Q: What does r2SCAN ΔSCF on r2SCAN+rVV10 geometries give for a C atom (in a molecule with no bond to the surface; bonded to H and 2 C; one of 5 alike) of intact adsorbed aniline on OH-terminated amorphous SiO2 (4.1 OH nm⁻²) (adsorbed at an areal density of 0.69/nm²) (remark: not checked against measurements; one small patch, and a learned potential made the glass; the surface is metastable, as it has a lower form)?
A: The core-level C 1s binding-energy shift (relative to C bonded to H and 2 C in gaseous aniline, a mean over 5 such atoms) is 0.06 eV, the initial-state part of the C 1s shift (relative to C bonded to H and 2 C in gaseous aniline, a mean over 5 such atoms) is 0.77 eV and the final-state (screening) part of the C 1s shift (relative to C bonded to H and 2 C in gaseous aniline, a mean over 5 such atoms) is -0.71 eV.

Task: estimate the PBEsol ΔSCF on r2SCAN+rVV10 geometries result for a C atom (in C3H5O2; bonded to 2 O and C) of reacted EtCOOH (split into C3H5O2 (on Zr) and H (on O)) on bare monoclinic ZrO2(-111) (coverage 0.75 per nm²) (remark: not checked against measurements; other products may be lower; less sure, as electrons probably drifted into a level that the hole pulls down).
Answer: core-level C 1s binding-energy shift (relative to C bonded to 2 O and C in gaseous EtCOOH) -1.39 eV

Task: estimate the HSE06 ΔSCF on r2SCAN+rVV10 geometries result for a C atom (in C9H24HfN3; bonded to 3 H and N; one of 3 alike) of the adsorbed product of the step N-H* + Hf(NEtMe)4 → N-Hf(NEtMe)3* + HNEtMe on Si(100)-(2×1) with every dimer capped by one NH2 and one H, the NH2 groups aligned on one side of the row (adsorbed at an areal density of 0.85/nm²) (remark: not checked against measurements; the product may have lower forms).
Answer: core-level C 1s binding-energy shift (relative to C bonded to 3 H and N in gaseous Hf(NEtMe)4, a mean over 4 such atoms) -1.15 eV

Task: estimate the RPBE ΔSCF on r2SCAN+rVV10 geometries result for a C atom (in CO; bonded to O, and to 3 Ti of the surface) of reacted Mo(CO)6 (split into C4MoO4 (on Ti), C (on Ti), O (on Ti) and CO (on Ti)) on bare Ti(0001) (coverage 0.84 per nm²) (remark: not checked against measurements; other products may be lower).
Answer: core-level C 1s binding-energy shift (relative to C bonded to O and Mo in gaseous hexacarbonylmolybdenum, after adding the adsorbate-free surface's work function) -5.04 eV

Q: What does RPBE ΔSCF on r2SCAN+rVV10 geometries give for a C atom (in CH3; bonded to 3 H, and to Ti of the surface) of the adsorbed product of the step AlMe3 → AlMe2* + Me* on bare TiN (100) substrate (adsorbed at an areal density of 0.86/nm²) (remark: not checked against measurements; the program warned about the relaxation's electronic state; the product may have lower forms)?
A: The core-level C 1s binding-energy shift (relative to C bonded to 3 H and Al in gaseous AlMe3, after adding the adsorbate-free surface's work function) is -3.75 eV.

Q: What does HSE06 ΔSCF on r2SCAN+rVV10 geometries give for a C atom (bonded to 2 O and C) of intact adsorbed CF3COOH on fluorinated m-HfO2(-111) at a coverage of 18.3 F atoms nm⁻² (adsorbed at an areal density of 0.76/nm²) (remark: not checked against measurements; the surface is metastable, as it has a lower form; a bond of the surface opens; less sure, as electrons probably drifted into a level that the hole pulls down)?
A: The core-level C 1s binding-energy shift (relative to C bonded to 2 O and C in gaseous CF3COOH) is 0.43 eV.

Q: What does r2SCAN ΔSCF on r2SCAN+rVV10 geometries give for a C atom (bonded to 2 H, O and C; one of 4 alike) of intact adsorbed Si(OEt)4 on bare GaAs (110) substrate (adsorbed at an areal density of 0.74/nm²) (remark: not checked against measurements; less sure, as electrons probably drifted into a level that the hole pulls down)?
A: The core-level C 1s binding-energy shift (relative to C bonded to 2 H, O and C in gaseous Si(OEt)4) is -0.31 eV and the final-state (screening) part of the C 1s shift (relative to C bonded to 2 H, O and C in gaseous Si(OEt)4) is -1.77 eV.

Q: What does r2SCAN ΔSCF on r2SCAN+rVV10 geometries give for a C atom (in C4H9O; bonded to 2 H and 2 C; one of 2 alike) of reacted butanal (turned into C4H9O (with H from the slab, on Si)) on H-terminated Si0.5Ge0.5(100)-(2×1) (one H per dimer atom) (adsorbed at an areal density of 0.82/nm²) (remark: not checked against measurements; one random arrangement of the alloy; other products may be lower)?
A: The core-level C 1s binding-energy shift (relative to C bonded to 2 H and 2 C in gaseous butanal, a mean over 2 such atoms) is -1.81 eV, the initial-state part of the C 1s shift (relative to C bonded to 2 H and 2 C in gaseous butanal, a mean over 2 such atoms) is -0.24 eV and the final-state (screening) part of the C 1s shift (relative to C bonded to 2 H and 2 C in gaseous butanal, a mean over 2 such atoms) is -1.57 eV.